We ran r2SCAN on interstitial N at the coincidence interface of tetragonal MoSi2(110) with N-terminated WC-type TaN(0001) (one solute atom per 0.71 nm², matched at 4:9 surface cells, rotated by 0.1°, TaN strained by 2.8% and 2.5%) (remark: not checked against measurements; an idealized interface, with no sites tried inside the TaN; the fracture surfaces are metastable; the host has moments that may be an artifact) and found that its E_seg^FS, interstitial solute from bulk MoSi2 to the MoSi2 fracture surface (negative = bound) is -5.09 eV.